First-principles data

Tl2PaTaO8 in Cmmm by r2SCAN shifted to the HSE06 gap → index of refraction for a-polarized light (589 nm) 2.33, refractive index along the b axis at 589 nm 2.12, refractive index along the c axis at 589 nm 2.35
tetragonal Sr2TeF2 in I4/mmm by r2SCAN shifted to the HSE06 gap → no(589 nm) 2.22, refractive index along the c axis at 589 nm 2.04
monoclinic cobalt borate phosphate in Cm by r2SCAN+U shifted to the HSE06 gap → refractive index along the b axis at 589 nm 1.76, principal refractive index at 589 nm (17° from a) 1.78, index of refraction at 589 nm for light polarized 47° from the c-axis 1.79
orthorhombic strontium zirconium nitride SrZr4N6 in Cmcm by r2SCAN shifted to the HSE06 gap → index of refraction for a-polarized light (589 nm) 3.36, refractive index along the b axis at 589 nm 3.26, refractive index along the c axis at 589 nm 3.02